{"compound": "orthorhombic GaAlZn2Au4La2", "space_group": "#21", "method": "GGA-PBEsol", "electronic DOS in a window of about ±0.4 eV centered on the Fermi energy [states/eV per atom]": 0.609, "maximum zone-centre phonon frequency ω_max of the modelled cell [1/cm]": 266.1, "LaAu2ZnAl–LaAu2ZnGa mixing energy (I-4m2 endmembers as reference) [meV atom⁻¹]": -1.471}
{"compound": "monoclinic PtIr3Ge4", "space_group": "#6", "system": "Ru-for-Ir substitution (RuIr) (site 1 of 3), 1 out of 12", "method": "rev-vdW-DF2", "remark": "doubtful: it includes the strain energy of another functional's geometry", "substitution energy [eV]": 0.34}
{"compound": "orthorhombic Al5PAsSb3", "space_group": "#44", "system": "(010) surface plane, 8.4 Å slab", "method": "r²SCAN", "electron affinity χ [eV]": 4.12}
{"compound": "tetragonal Ir2HfSc", "space_group": "#139", "method": "optB88-vdW", "electronic DOS in a window of about ±0.2 eV centered on the Fermi energy [states/eV per atom]": 0.504, "average band velocity magnitude at E_F [10⁵ m/s]": 5.267}
{"compound": "tetragonal USiSe", "space_group": "#139", "method": "DFT-LDA", "magnetic moment per atom [Bohr magnetons per atom]": 0.49}
{"compound": "orthorhombic Y3CTe", "space_group": "#63", "system": "(110) surface plane, 14.6 Å slab", "method": "r²SCAN+SOC", "work function Φ [eV]": 2.96}
{"compound": "orthorhombic Ga2ZnPd4Sc", "space_group": "#71", "method": "r²SCAN", "mean atomic volume [Å^3/atom]": 15.1}
{"compound": "AlTa4C3 MAX phase", "system": "Mg-for-Ta substitution (MgTa) (6-fold site), 12.5% Mg doping", "method": "r²SCAN", "lattice parameter along the a axis [Å]": 3.132, "lattice parameter c [Å]": 24.25, "mean distance between the dopant and its 6 nearest neighbours [Å]": 2.326, "per-atom volume change ΔV/V_0 [%]": 0.833}
{"compound": "monoclinic Zn8Se3Te5", "space_group": "#8", "system": "Bi-for-Te substitution (BiTe) (site 5 of 5), 5% Bi doping", "method": "r²SCAN+D4", "calculated max. energy gap near E_F [eV]": 0.908, "calculated highest occupied to lowest unoccupied eigenvalue gap [eV]": 0.000}
{"compound": "tetragonal Zr5Te4", "space_group": "#87", "system": "Cd-for-Zr substitution (CdZr) (12-fold site), 1 out of 15", "method": "GGA-PBEsol", "electronic DOS in a window of about ±0.4 eV centered on the Fermi energy [states/eV per atom]": 0.562}
{"compound": "hexagonal SrHOBr", "space_group": "#186", "system": "(11-20) surface plane, 6.2 Å slab", "method": "SevenNet-0 (machine-learned potential)", "surface energy [J/m^2]": 0.36}
{"compound": "rhombohedral Li5HF4", "space_group": "#166", "system": "Pd-for-Li substitution (PdLi) (site 2 of 3), 1 out of 20", "method": "GGA-PBEsol", "substitution energy [eV]": 2.69}
{"compound": "rhombohedral InZn2AgSc4", "space_group": "#166", "system": "Hg-for-Zn substitution (HgZn), 1 out of 8", "method": "HSE", "electronic DOS in a window of about ±0.4 eV centered on the Fermi energy [states/eV per atom]": 0.539}
{"compound": "orthorhombic CoFe2Mn2", "space_group": "#69", "method": "SOGGA", "magnetic moment per atom [Bohr magnetons per atom]": 1.61}
{"compound": "tetragonal SnNiBaGe2", "space_group": "#107", "method": "r²SCAN", "electronic DOS in a window of about ±0.4 eV centered on the Fermi energy [states/eV per atom]": 0.384}
{"compound": "orthorhombic Al3Ga2As4Sb", "space_group": "#44", "system": "(010) surface plane, 6.1 Å slab", "method": "HISS", "valence band maximum below the vacuum level [eV]": 5.48}